crystal & symmetry & theory & remark & result \\
\hline
Hf6RhAl2 & P-62m & r²SCAN & - & colour CIELAB (L*) 76; colour CIELAB (a*) -1; colour CIELAB (b*) 0.00; colour CIELAB (C*) 1 \\
Ca$_{2}$PdGa$_{7}$ & P$\bar{4}$m2 & r²SCAN & - & field gradient Vzz (Ca) -0.91 ×10²¹ V/m²; field gradient's asymmetry (Ca) 0.63; quadrupole coupling size (Ca) 0.897 MHz; highest NQR line (Ca) 0.184 MHz; field gradient Vzz (Pd) -2.37 ×10²¹ V/m²; field gradient's asymmetry (Pd) 0.00 \\
Y$_{2}$ScRu$_{5}$B$_{2}$ & P4/mbm & r²SCAN & - & interband ε2 (3 eV) 16; interband ε2 (5 eV) 11 \\
Al(H$_{2}$PO$_{2}$)$_{3}$ & C2/c & r2SCAN shifted to the HSE06 gap & - & refractive index at long wavelengths 1.59; electronic permittivity 2.52; refractive index at 589 nm 1.60; birefringence at long wavelengths 0.023; birefringence at 589 nm 0.024; Abbe number 63 \\
Ho2CuGe4O12 & P-1 & r2SCAN+U & - & field gradient Vzz (Cu) -15.2 ×10²¹ V/m²; field gradient's asymmetry (Cu) 0.02; quadrupole coupling size (Cu) 80.8 MHz; highest NQR line (Cu) 40.4 MHz \\
Cu2MnSnSeS3 & Cm & r2SCAN + SOC & - & magnetic anisotropy constant 0.11 MJ/m³; magnetic anisotropy energy 0.11 meV per magnetic atom \\
MnFe$_{6}$Co$_{5}$ & Cmmm & r²SCAN & - & electrons per atom (filled shells, Mn 3d) 5.9; band centre from the Fermi level (filled shells, Mn 3d) -1.82 eV; electrons per atom (filled shells, Fe 3d) 6.7; band centre from the Fermi level (filled shells, Fe 3d) -3.08 eV; electrons per atom (filled shells, Co 3d) 7.8; band centre from the Fermi level (filled shells, Co 3d) -2.75 eV \\
LaNi$_{4}$ZnGa$_{2}$ & R$\bar{3}$m & r²SCAN & metallic, and in good metals electrons carry most of the heat & bulk over shear modulus 3.65; longitudinal sound speed 4.47 km/s; transverse sound speed 2.00 km/s; mean sound speed 2.26 km/s; Debye temperature 273 K; minimum lattice thermal conductivity 0.78 W/(m K) \\
Sr2NiPtO6 & C2/m & r2SCAN+U & - & net moment 0.40 μB per atom \\
CsTl$_{2}$ClF$_{2}$ & P2$_{1}$/m & r2SCAN+rVV10 & - & nearest neighbours (Tl–F) 2.38 Å; nearest neighbours (Cs–F) 2.91 Å; nearest neighbours (Tl–Cl) 2.95 Å \\
RbPuO(PO$_{4}$) & C2/c & r²SCAN & - & energy of formation -2.83 eV per atom \\
CsScV$_{2}$S$_{7}$ & C2 & r2SCAN+rVV10 & - & hole mass (at 14° from c) 1.5 m_e; hole mass (along b) 2.0 m_e; hole mass (at 14° from the normal to the bc plane) 3.0 m_e \\